First-principles data

Formula	Space group	Method	n(Ir 5d) per atom summed over filled states	EF-referenced center of mass of the occupied Ir 5d partial DOS [eV]	n(Pd 4d) per atom summed over filled states	EF-referenced center of mass of the occupied Pd 4d partial DOS [eV]	n(B 2p) per atom summed over filled states	EF-referenced center of mass of the occupied B 2p partial DOS [eV]
iridium palladium boride (IrPd3B2)	No. 12	r2SCAN	7.9	-3.76	9.2	-3.31	2.4	-4.91